Calculated properties

* Pd2Ni2Zr2HfAs4 (Pm): DFT (r2SCAN) shear modulus μ 62.3 GPa, Young's modulus (Y) 163 GPa, Poisson ratio 0.30, calculated density 8.75 g/cm³, bulk modulus −V(∂P/∂V) 138 GPa, universal anisotropy index A^U 0.12
* SnMgF6 (R-3): DFT (r2SCAN) shear modulus μ 30.9 GPa, Young's modulus (Y) 63.0 GPa, Poisson ratio 0.02, calculated density 3.99 g/cm³, bulk modulus −V(∂P/∂V) 16.7 GPa, universal anisotropy index A^U 3.5
* FeGe2O4 (Imma): r²SCAN+U shear modulus μ 51.3 GPa, Young's modulus (Y) 137 GPa, Poisson ratio 0.34, calculated density 5.31 g/cm³, bulk modulus −V(∂P/∂V) 133 GPa, universal anisotropy index A^U 1.7
* Td-IrNbTe4: r²SCAN+rVV10 shear modulus μ 20.1 GPa, Young's modulus (Y) 51.6 GPa, Poisson ratio 0.28, calculated density 8.28 g/cm³, bulk modulus −V(∂P/∂V) 33.2 GPa, universal anisotropy index A^U 4.3